Relaxed structures from a DFT study of the gas-phase ligand exchange InF3 + SiCl4 → InClF2 + SiCl3F

They can include metastable forms and fragments. Learned potentials proposed many of the starting structures.

The products' complex (4 Cl, 3 F, 1 In and 1 Si atoms, singlet), relaxed in ωB97X-D3(BJ):
9
pbc="F F F"
In -0.706 -0.896 -1.586
F -1.07 0.802 -2.433
F 1.176 -1.211 -1.234
F -0.683 0.016 0.591
Cl -0.247 1.857 2.781
Si 0.57 0.757 1.318
Cl 1.45 1.898 -0.061
Cl 1.762 -0.663 2.056
Cl -2.251 -2.561 -1.433

The reactants' complex (4 Cl, 3 F, 1 In and 1 Si atoms, singlet), relaxed in ωB97X-D3(BJ):
9
pbc="F F F"
In -0.426 0.069 -1.918
F -1.727 -1.019 -2.846
F -1.038 1.605 -0.901
F 1.423 -0.009 -2.476
Cl 1.747 1.022 0.713
Si 0.367 -0.07 1.661
Cl 1.19 -1.185 3.113
Cl -0.395 -1.437 0.283
Cl -1.143 1.024 2.372
